When Cs3KF4 (Pm-3m) is calculated with rSCAN, the mean electron mass is 0.46 m_e.
We ran PET-MAD-S 1.6 (machine-learned potential) on a (10-10)-oriented Pt2CuAl6 surface (P-3m1, No. 164) (14.3 Å thick film) and found that its surface energy is 1.68 J/m2.
We ran r²SCAN+rVV10 on TiZrS2Se2 (P-3m1, No. 164) and found that its lattice constant a is 3.610 Å and its lattice constant c is 11.89 Å.
We ran r2SCAN on CoNiGeSi (P21/m, No. 11) (remark: doubtful: it includes the strain energy of another functional's geometry) and found that its energy of formation is -0.30 eV/atom.
We ran RPBE on a (100)-oriented In5P4As surface (Imm2, No. 44) (8.5 Å thick film) (remark: doubtful: it includes the strain energy of another functional's geometry) and found that its surface energy is 0.48 J/m2.
We ran MACE-MPA-0 (machine-learned potential) on GeSi2C2Sn (I-4m2, No. 119) (remark: doubtful: it relaxed to a cell whose proportions differ from the given one's by over 8%) and found that its volume is 15.8 Å³/atom.
When indium gallium zinc oxide (Cm, No. 8) is calculated with MACE-MPA-0 (machine-learned potential), the volume is 12.2 Å³/atom.
When a neutral Sr vacancy (8-fold site) in Sr3GaP3 (Cmce) (28-atom cell, from the pure elements) is calculated with PBE+D3(BJ) (remark: doubtful: it includes the strain energy of another functional's geometry), the defect formation energy is 4.65 eV.
When a 2D form of TlGaSeTe (P-3m1, No. 164) (2 layers thick) is calculated with LDA, the density of states within about 0.2 eV of the Fermi level is 0.124 states/eV per atom.
We ran PBE0@PBE on a (010)-oriented orthorhombic zinc monoantimonide surface (Pbca, No. 61) (3.8 Å thick film) and found that its electron affinity is 3.25 eV.
When In2GaAl2As5 (Cm) is calculated with PBEsol, the energy of formation is -0.31 eV/atom.
When a (11-20)-oriented B2NP surface (P3m1, No. 156) (8.7 Å thick film) is calculated with PBE, the electron affinity is 3.89 eV.
When In3Sn (Fm-3m, No. 225) is calculated with PET-MAD-S 1.6 (machine-learned potential) (remark: doubtful: the cell and its end members may not have kept one structure), the energy of mixing from In and Sn in the Im-3m structure is -9.170 meV/atom.
When Ta2Mo2CN (I-4m2, No. 119) is calculated with PBE, the calculated band gap is 0.00 eV.
We ran rev-vdW-DF2 on AgBiPCl (R3m, No. 160) and found that its mean electron mass is 0.27 m_e.
We ran HSE06 on a substitutional O impurity at the F site in sodium octafluoroprotactinate (I4/mmm, No. 139) (6.25% O-doped) (remark: doubtful) and found that its calculated widest gap near the Fermi level is 3.554 eV.
When a (110)-oriented WMoN surface (P2/m, No. 10) (7.4 Å thick film) is calculated with r2SCAN, the work function is 4.02 eV.
When titanium(IV) oxide (P6222, No. 180) is calculated with PBE (remark: doubtful: it includes the strain energy of another functional's geometry), the energy of formation is -3.00 eV/atom. Experiment gives TiO2 (phase not stated) a formation enthalpy of -939.7 kJ/mol (298.15 K).
We ran PBEsol on Al6Co2Ni (P-31m) and found that its volume is 13.4 Å³/atom.
We ran LDA on the (11-20) surface of SrGaAl2As (P3m1) (4.2 Å film) and found that its calculated band gap is 0.67 eV.
We ran PET-OMat-S+D3(BJ) (machine-learned potential) on a (010)-oriented MgZn3O4 surface (Amm2, No. 38) (11.9 Å thick film) and found that its surface energy is 2.79 J/m2.
We ran PBE on wurtz-stannite Li2CdGeS4 (remark: doubtful: it includes the strain energy of another functional's geometry) and found that its energy of formation is -0.86 eV/atom.
We ran r2SCAN on a (110)-oriented silicon(IV) oxide surface (C2221, No. 20) (12.9 Å thick film) and found that its electron affinity is 4.19 eV. Experimentally, SiO2 (amorphous) has an electron affinity of 0.9 eV (300 K, approximate).
We ran MACE-MPA-0 (machine-learned potential) on a 2D form of BiSbIBr5 (remark: doubtful: the cell and its end members may not have kept one structure) and found that its energy of mixing from BiSbI6 and BiSbBr6 as such sheets is 2.099 meV/atom.